rev-vdW-DF2//r2SCAN+rVV10 gives the etch step (*Si)2(*SiH)SiF + HF(g) + NH3(g) → (*Si)2SiF2 + *SiH2 + NH3(g) (HF breaking the Si-Si dimer bond, with NH3 as the proton's relay) on mono-H-terminated Si(100)-(2×1) (one H bonded to each dimer atom) (1.18 nm^2 surface supercell) (remark: r2SCAN+rVV10 missed its lab check on barriers; a higher saddle may lie on the way; the saddle covers only a later part of the step; the saddle covers only part of the step) a barrier for the reverse step, starting from the adsorbed products of 1.15 eV.

ωB97M-V//r2SCAN+rVV10 gives the etch step (*O)3Si(OH) + HCl(g) + H2O(g) → (*O)3SiCl + H2O(g) + H2O(g) (HCl replacing OH, with H2O as the proton's relay) on a-SiO2 with 4.1 OH/nm² (reactant-state bonds at one Si centre: r(Si–O) = 1.59/1.61/1.64/1.65 Å, cell area = 1.45 nm²) (remark: r2SCAN+rVV10 missed its lab check on barriers; a higher saddle may lie on the way; one patch of a glass that a learned potential made; one site of one small amorphous model; the saddle covers only a later part of the step; the saddle covers only part of the step; the surface is metastable, as it has a lower form) a barrier for the reverse step, starting from the adsorbed products of 0.36 eV.

r²SCAN gives a C dangling bond (backed by three Si) near the interface of SiO2 on the polar faces of 4H-SiC (0.8 Å into the 4H-SiC from interface 2, the C face, (000-1), of 4H-SiC against SiO2, total charge +1, reaction: C-H → bare C + H in a nearby bond) (remark: one path at one site in one model; the bonds that change differ from those named; the same calculation in HSE06 missed its lab check) a reverse energy barrier of 0.94 eV.